a-InGaO (In:Ga = 1:2), Ga atom (bonded to 4 O at 1.80 to 1.88 Å), non-defective cell, melt-quench realization 8 by LAK on r2SCAN geometries (remark: such values missed their lab check; a learned potential made the glass) => NQCC C_Q for Ga-71 21.9 MHz
amorphous mixed oxide of indium, gallium and zinc in the atomic proportions 1:4:1, Ga atom (with a share of the trapped electrons; neighbours O at 1.86, 1.87 and 2.00 Å; nearest metal Ga at 2.47 Å; 1.52 Å from the defect) at an O vacancy (charge 0; the missing O was bonded to 3 Ga; nearest metals Ga at 1.5 Å, Ga at 1.7 Å, Ga at 2.5 Å, Ga at 3.3 Å and Ga at 3.5 Å) by LAK on r2SCAN geometries (remark: such values missed their lab check; a learned potential made the glass) => NQCC C_Q for Ga-71 24.2 MHz, quadrupolar asymmetry parameter ηQ 0.63
amorphous Ga₂O₃, Ga atom (bonded to 4 O at 1.82 to 1.89 Å), non-defective cell, melt-quench realization 5 by r2SCAN with semicore states (remark: such values missed their lab check; a learned potential made the glass) => NQCC C_Q for Ga-71 20.1 MHz
amorphous mixed oxide of indium, gallium and zinc in the atomic proportions 2:1:3, Ga atom (bonded to 4 O at 1.80 to 1.90 Å), non-defective cell, melt-quench realization 5 by LAK on r2SCAN geometries (remark: such values missed their lab check; a learned potential made the glass) => NQCC C_Q for Ga-71 18.9 MHz
amorphous mixed oxide of indium, gallium and zinc in the atomic proportions 10:1:1, Ga atom (bonded to 5 O; 3.65 Å from the defect) at interstitial H (charge -1; as H on metal; nearest metals In at 1.7 Å, In at 2.0 Å, In at 3.1 Å, In at 3.5 Å and Ga at 3.7 Å) by DFT (r2SCAN) (remark: such values missed their lab check; a learned potential made the glass; usually not the lowest form at this charge) => NQCC C_Q for Ga-71 20.6 MHz, quadrupolar asymmetry parameter ηQ 0.66
amorphous Ga-Zn oxide (Ga:Zn = 1:2), Ga atom (bonded to 4 O; 3.62 Å from the defect) at interstitial H (charge -1; as a hydroxyl; nearest metals Zn at 2.4 Å, Zn at 2.5 Å, Ga at 2.6 Å, Zn at 2.7 Å and Ga at 3.2 Å) by HSE06 on r2SCAN geometries (remark: such values missed their lab check; a learned potential made the glass; the structure isn't a minimum in HSE06; metals trap two of the electrons, and in HSE06 such forms are almost never as stable as charge +1; includes a lasting rearrangement of the glass) => NQCC C_Q for Ga-71 -6.3 MHz
a-InGaO (In:Ga = 1:1), Ga atom (bonded to 4 O; 3.32 Å from the defect) at an O vacancy holding two H (charge 0; as two H on metals; the missing O was bonded to 3 In and 1 Ga; nearest metals In at 1.9 Å, In at 2.1 Å, Ga at 2.4 Å, In at 2.5 Å and In at 3.9 Å) by LAK on r2SCAN geometries (remark: such values missed their lab check; a learned potential made the glass) => NQCC C_Q for Ga-71 -26.3 MHz
amorphous mixed oxide of indium, gallium and zinc in the atomic proportions 1:3:6, Ga atom (neighbours O at 1.86, 1.86, 1.87 and 1.90 Å; nearest metal Zn at 2.76 Å; 1.98 Å from the defect) at an O vacancy (charge +2; the missing O was bonded to 2 Ga and 1 Zn; nearest metals Ga at 2.0 Å, Zn at 2.5 Å, Zn at 3.1 Å, Ga at 3.2 Å and Zn at 3.4 Å) by DFT (r2SCAN) (remark: such values missed their lab check; a learned potential made the glass; includes a lasting rearrangement of the glass) => NQCC C_Q for Ga-71 28.9 MHz, quadrupolar asymmetry parameter ηQ 0.34